First-principles data

Within r2SCAN+rVV10, a Mo atom (bonded to 6 F) of intact adsorbed MoF6 on CoSi2(111) (bare, Si-Co-Si termination) (coverage 0.91 per nm²) (remark: partly dissociated, with a bond stretched by over 18%; at best metastable, as a reacted form is lower) is found to have a shortest Mo-F bond distance of 1.85 Å, a maximum Mo–F bond length of 2.24 Å and a vertical offset Δz from the highest non-H atom of the pre-adsorption surface of 2.7 Å.